Simulation summary

Task: estimate the DFT (r2SCAN) result for Li2CaNb2O7 (Imm2).
Answer: VB1–VB2 splitting 0.03 eV

Task: estimate the DFT (r2SCAN) result for triclinic BaNiScS3 (P-1).
Answer: net spin moment 0.00 μB/atom